Calculated properties

[DD-r2SCANH] Fr3Cu3As2 (R-3m): calculated largest eigenvalue gap in the neighborhood of the Fermi level = 2.281 eV, calculated E_LUMO − E_HOMO = 2.281 eV
[rVV10] Hf3TaSe8 (P-3m1), neutral O interstitial, 36-atom cell: average DOS within approximately ±0.4 eV of the Fermi level = 0.248 states/eV per atom
[r2SCAN+SOC] W2Al (P-3m1), (11-20) surface, 6.6 Å film: surface formation energy = 2.67 J/m²
[PBEsol] tetragonal VIr(101) surface, 13.1 Å thin film: calculated energy gap = 0.00 eV
[OFR2] Ni6Zn2C (Fm-3m), point defect Ag_Zn, 1 out of 8 (remark: doubtful: it includes the strain energy of another functional's geometry): energy of substitution = 1.53 eV
[r2SCAN+rVV10] cubic K2MnF6, point defect Sr_K, 1 out of 8: total spin magnetic moment of the cell = 13 μ_B, highest spin moment of any atom = 2.810 μ_B
[TM] Mg5In (Amm2): average DOS within approximately ±0.2 eV of the Fermi level = 0.399 states/eV per atom
[r2SCAN] In4GaPSb4(010) surface (Cm), 8.9 Å thin film: surface formation energy = 0.47 J/m²